Calculated properties

According to PBEsol on HSE06 geometries, Zn on Si's site next to interstitial Co in diamond cubic Si in Fd-3m (charge 0, spin 1/2, about Cs symmetry, nucleus: Si with 3 Si at 2.33 to 2.37 Å, 1 Zn at 2.44 Å and 1 Co at 2.64 Å, 2.64 Å from the atom with the most spin, mean of 2 alike) (remark: the ground state is unsure; may be spin-contaminated) has a net spin on the atom (in its Voronoi cell) of 0.044 electrons.
According to r2SCAN on HSE06 geometries, B on C's site next to Sc on Si's site in 4H-SiC in P63mc (4H polytype, charge -1, spin 1/2, on the hexagonal site of C and the quasi-cubic site of Si, about Cs symmetry, nucleus: Sc with 3 C at 2.11 to 2.15 Å and 1 B at 2.15 Å, part of the defect, 2.15 Å from the atom with the most spin) has a net spin on the atom (in its Voronoi cell) of 0.208 electrons.
At the PBEsol on HSE06 geometries level, the (F$_\text{O}$–H$_\text{i}$) defect complex in zircon (ZrSiO$_{4}$) (charge +1, spin 1/2, about C1 symmetry, nucleus: Si with 4 O at 1.60 to 1.73 Å, 3.11 Å from the atom with the most spin) (remark: this charge is never the stable one) shows a net spin on the atom (in its Voronoi cell) of 0.002 electrons.
At the HSE06 hybrid DFT level, F on O's site next to Sc on Hf's site in monoclinic HfO2 in P21/c (charge -1, spin 1/2, on the O site with 3 Hf at a mean 2.08 Å, about C1 symmetry, nucleus: F with 1 Sc at 2.19 Å and 2 Hf at 2.19 to 2.23 Å, part of the defect, 2.19 Å from the atom with the most spin) shows a net spin on the atom (in its Voronoi cell) of 0.010 electrons and a net p spin on the atom (in its PAW sphere) of 0.001 electrons.
At the PBEsol on HSE06 geometries level, the (Ga$_\text{Hf}$–v$_\text{O}$) defect complex in HfZrO$_{4}$ in No. 7 (polar orthorhombic phase, Hf and Zr in alternate (001) planes, charge -2, spin 1/2, on the O site with 2 Hf and 1 Zr at a mean 2.11 Å, about C1 symmetry, nucleus: Zr with 7 O at 2.04 to 2.25 Å, 3.52 Å from the atom with the most spin) shows a net spin on the atom (in its Voronoi cell) of 0.019 electrons.
According to r2SCAN on HSE06 geometries, the (Hf$_\text{Al}$–v$_\text{Al}$) defect complex in w-AlN (charge -1, spin 1/2, about C1 symmetry, nucleus: Al with 4 N at 1.87 to 1.89 Å, 1.89 Å from the atom with the most spin) has a net spin on the atom (in its Voronoi cell) of 0.000 electrons.
At the PBEsol on HSE06 geometries level, F on O's site next to P on Si's site in Si2N2O in Cmc21 (charge +1, spin 1/2, about C1 symmetry, nucleus: Si with 1 O at 1.61 Å and 3 N at 1.71 to 1.76 Å, 3.07 Å from the atom with the most spin) shows a net spin on the atom (in its Voronoi cell) of 0.009 electrons.
According to DD-PBE0 on HSE06 geometries, the (F$_\text{O}$–La$_\text{Al}$) defect complex in α-Al$_{2}$O$_{3}$ (charge 0, spin 1/2, about C1 symmetry, nucleus: Al with 5 O at 1.78 to 2.07 Å, 2.79 Å from the atom with the most spin) (remark: this charge is never the stable one) has a net spin on the atom (in its Voronoi cell) of 0.046 electrons.
At the HSE06 hybrid DFT level, the (N$_\text{P}$–Si$_\text{Ga}$) defect complex in zinc-blende GaP (charge 0, spin 1/2, about Cs symmetry, nucleus: Ga with 4 P at 2.35 to 2.42 Å, 4.08 Å from the atom with the most spin) (remark: probably depends on the cell's size) shows a net spin on the atom (in its Voronoi cell) of 0.014 electrons, a net s spin on the atom (in its PAW sphere) of 0.005 electrons, a net p spin on the atom (in its PAW sphere) of 0.005 electrons and a net d spin on the atom (in its PAW sphere) of 0.002 electrons.
According to DD-PBE0 on HSE06 geometries, Hf on La's site next to N on O's site in hexagonal La2O3 in P-3m1 (charge +1, spin 1/2, on the O site with 6 La at a mean 2.73 Å, about C1 symmetry, nucleus: Hf with 5 O at 2.04 to 2.19 Å and 1 N at 2.32 Å, part of the defect, 2.32 Å from the atom with the most spin) (remark: this charge is never the stable one) has a net spin on the atom (in its Voronoi cell) of -0.012 electrons.
According to r2SCAN on HSE06 geometries, Al on Si's site next to F on O's site in HfSiO4 in I41/amd (charge -1, spin 1/2, about Cs symmetry, nucleus: Si with 4 O at 1.60 to 1.63 Å, 3.6 Å from the atom with the most spin) (remark: this charge is never the stable one) has a net spin on the atom (in its Voronoi cell) of 0.010 electrons.
At the HSE06 hybrid DFT level, the (Ge$_\text{Si}$–Cu$_\text{i}$) defect complex in alpha-quartz SiO$_{2}$ (charge +2, spin 1/2, about C1 symmetry, nucleus: Si with 4 O at 1.57 to 1.69 Å, 2.75 Å from the atom with the most spin) shows a net spin on the atom (in its Voronoi cell) of -0.001 electrons and a net d spin on the atom (in its PAW sphere) of -0.001 electrons.
At the r2SCAN on HSE06 geometries level, Bi on Ge's site next to C on Ge's site in diamond-cubic Ge in Fd-3m (at the measured lattice, charge 0, spin 1/2, about C3v symmetry, nucleus: Ge with 4 Ge at 2.44 to 2.46 Å, 3.65 Å from the atom with the most spin, mean of 3 alike) shows a net spin on the atom (in its Voronoi cell) of 0.013 electrons.
At the r2SCAN on HSE06 geometries level, the (C$_\text{As}$–v$_\text{As}$) defect complex in zinc-blende GaAs (charge -1, spin 1/2, about C1 symmetry, nucleus: C with 4 Ga at 1.98 to 2.07 Å, part of the defect, 4.67 Å from the atom with the most spin) (remark: this charge is never the stable one) shows a net spin on the atom (in its Voronoi cell) of 0.002 electrons.